When randomly placed Si vacancies in Hf2Si (I4/mcm) (6.2 per 100 lattice sites, or 19% of the Si sites) is calculated with r²SCAN on PBEsol geometries, the N(EF) is 0.46 states/(eV atom). When tetragonal P42/nmc ZrO2 with Sb substituting 6.25% of the cation sites and charge-compensating vacancies on 1.56% of the O sites (stress-free, one quasi-random Zr30Sb2O63 cell) is calculated with r²SCAN+rVV10, the V per cation is 34.02 Å^3. When gaseous CoOBr2 (name: dibromooxocobalt) is calculated with ωB97M-V without VV10//ωB97X-D3(BJ) (remark: not checked against measurements), the average static electronic dipole polarizability is 12.9 Å^3. When CH2C(ads) → CHC(ads) + H(ads) on IrAl(110) with mixed Al/Ir termination is calculated with r²SCAN+rVV10//rev-vdW-DF2 (remark: the same calculation in rev-vdW-DF2 missed its lab check), the forward activation barrier from the adsorbed reactant is 0.98 eV. When an O atom (bonded to C, and to Hf of the surface) of intact adsorbed acetic acid on a-HfO2 (6.7 OH/nm²) (coverage 0.84 per nm²) is calculated with PBEsol ΔSCF on r²SCAN+rVV10 geometries (remark: not checked against measurements; one small patch, and a learned potential made the glass), the O 1s binding energy minus that of O bonded to C in gaseous AcOH is -0.97 eV. When tetragonal (P42/nmc) Hf0.5Zr0.5O2 with Sn on 6.25% of the cation sites (clamped to the polar phase's (001) plane at -2% biaxial strain, in its own lowest orientation, one quasi-random Hf15Zr15Sn2O64 cell) is calculated with r²SCAN+rVV10 (remark: the tetragonal cell is distorted, and is tetragonal only on average), the density ρ is 8.263 g/cm³ and the effective polar phonon frequency is 193 cm-1. We ran LC-ωPBE + transition-state theory with a kT/h prefactor on a Si dangling bond (backed by three Si, a centre of the Pb family) near the interface of Si(110) surface covered with SiO2 (0.7 Å into the Si from interface 2, total charge 0, reaction: Si• + H2O → Si-OH + H) (remark: one path at one site in one model; the bonds that change differ from those named; the released atom ends up bonded, not free; the products have a lower arrangement; not checked against measurements) and found that its log10 of the backward rate constant in s⁻¹, including ZPE correction, at 125 °C is 6.6 and its log10 of the backward rate constant in s⁻¹, including ZPE correction, at 400 °C is 9.4. When the gas-phase dissociative ionization e⁻ + InMe(CF3) → InMe + CF3⁺ + 2 e⁻ is calculated with ωB97M-V//ωB97X-D3(BJ) (remark: not checked against measurements), the Eth (thermochemical, 0 K) is 10.17 eV. When interstitial H near the interface of amorphous Al2O3 on amorphous InGa3Zn2O8 (0.6 Å into the amorphous Al2O3 from interface 1, bonded to 1 O at charge +1, bonded to 2 O at charge -1) is calculated with r²SCAN (remark: one site in one model; shallow levels aren't counted), the stable charge state across the a-InGa3Zn2O8 band gap is 1 e. We ran RPBE//rev-vdW-DF2 on monoclinic titanium chloride TiCl4 (P2_1/c, monoclinic) (remark: not checked against measurements; has imaginary modes) and found that its ΔGf(200 °C) from Ti(s) and Cl2(g, 1 bar), harmonic approximation is -1.301 eV/atom, its ΔGf(300 °C) from Ti(s) and Cl2(g, 1 bar), harmonic approximation is -1.246 eV/atom and its ΔGf(400 °C) from Ti(s) and Cl2(g, 1 bar), harmonic approximation is -1.193 eV/atom. We ran ωB97M-V//r²SCAN+rVV10 on CHF3 adsorbed on Si(110), with one H on each top Si atom (coverage 0.80 per nm², intact) (remark: not checked against measurements) and found that its adsorption energy (negative if bound) is -0.17 eV. We ran r²SCAN on B at the Cu/TiN coincidence phase boundary with (111) planes facing each other and N-terminated TiN (one solute atom per 0.66 nm², matched at 4:3 surface cells, rotated by 30°, TiN strained by -2.4% and -2.4%) (remark: this method missed its lab check; an idealized interface, with no sites tried inside the TiN) and found that its Rice-Wang embrittlement energy per solute atom, signed negative for embrittlers and positive for cohesion enhancers, solute ending up on the TiN fracture surface is -2.10 eV and its W_sep(segregated) − W_sep(clean) per unit area, solute on the TiN fracture surface is -0.51 J m⁻².